Calculated properties

| compound | symmetry | theory | result |
|---|---|---|---|
| ordered Cs0.5Na0.5TlBeF4 | P-3m1 | HSE06 hybrid DFT | E_form -2.9 eV per atom |
| Mg3MnO4 | Pmmn | r2SCAN+rVV10 | shear modulus 54 GPa; modulus of elasticity in tension 144 GPa |